DFT results

- w-aluminum nitride, Fe interstitial, +1 charge state with 3 unpaired e⁻: HSE06 Fe–N interatomic distance (3 closest N neighbours) 2.06 Å, longitudinal force constant Φ$_{L}$(Fe–N) for the 3 N atoms nearest to Fe 7.8 eV/Å², Fe–Al interatomic distance (3 closest Al neighbours) 2.22 Å, longitudinal force constant Φ$_{L}$(Fe–Al) for the 3 Al atoms nearest to Fe 10.1 eV/Å², Fe–N distance (4th to 6th nearest N atoms) 2.38 Å, Fe–N stretching force constant for the 4th to 6th nearest N atoms 0.9 eV/Å²
- c-boron nitride, Fe on the B site, defect charge of +1: PBEsol (remark: from a small supercell, whose images affect the defect strongly) Fe–N interatomic distance (4 closest N neighbours) 1.74 Å, longitudinal force constant Φ$_{L}$(Fe–N) for the 4 N atoms nearest to Fe 23.6 eV/Å²